Q: What does HSE06 give for YLaI2Cl4 (R32)?
A: The magnetic moment is 0.0 μ_B/atom.